Computed values

| Compound | Symmetry | Functional | V/N [A^3/atom] |
|---|---|---|---|
| CoTiGeSi | Pmn2_1 | DFT-PBEsol | 13.3 |